DFT results

PBE+U gives rutile (TiO₂) (remark: doubtful: it includes the strain energy of another functional's geometry) a ΔE relative to P6422 of -48.69 meV atom⁻¹.
MACE-MPA-0 (machine-learned potential) gives stishovite (SiO₂) a ΔE relative to P6422 of 193.6 meV atom⁻¹.